PBEsol on HSE06 geometries gives an O vacancy (charge +2; 6.6 Å into the amorphous HfO2 from the interface; nearest its centre are O at 1.9 Å, Hf at 2.1 Å and Hf at 2.4 Å) in a stack of HfO<sub>2</sub> on (001) silicon (remark: atoms' shifts narrowly missed their lab check; one small model of the interface) an initial-state O 1s binding-energy shift caused by the defect (one atom 3.2 Å from the defect's centre, the higher in value of 2 sorts there) of 0.27 eV, an initial-state O 1s binding-energy shift caused by the defect (one atom 3.4 Å from the defect's centre) of 0.31 eV, an initial-state Hf 4f binding-energy shift caused by the defect (one atom 3.5 Å from the defect's centre) of 0.13 eV, an initial-state Hf 4f binding-energy shift caused by the defect (one atom 3.6 Å from the defect's centre) of 0.66 eV and an initial-state O 1s binding-energy shift caused by the defect (one atom 3.7 Å from the defect's centre) of 0.37 eV.

PBEsol on HSE06 geometries gives an O vacancy (charge 0; 3.1 Å into the amorphous SiO2 from the interface; nearest its centre are Si at 1.4 Å, Si at 1.4 Å and O at 2.2 Å) in a stack of amorphous Hf<sub>0.5</sub>Zr<sub>0.5</sub>O<sub>2</sub>/amorphous SiO<sub>2</sub> heterostructure (remark: atoms' shifts narrowly missed their lab check; one small model of the interface) an initial-state O 1s binding-energy shift caused by the defect (one atom 2.6 Å from the defect's centre, the highest in value of 3 sorts there) of 0.13 eV, an initial-state O 1s binding-energy shift caused by the defect (one atom 2.7 Å from the defect's centre) of -0.05 eV, an initial-state O 1s binding-energy shift caused by the defect (one atom 3.1 Å from the defect's centre) of 0.06 eV, an initial-state Si 2p binding-energy shift caused by the defect (one atom 3.2 Å from the defect's centre) of 0.08 eV, an initial-state Si 2p binding-energy shift caused by the defect (one atom 3.3 Å from the defect's centre) of 0.01 eV and an initial-state O 1s binding-energy shift caused by the defect (one atom 3.3 Å from the defect's centre, the lower in value of 2 sorts there) of 0.09 eV.